Si: the Si(001) surface with 2 F and 1 O added, structure aa9057 | PBEsol | energy from the start -3.58 eV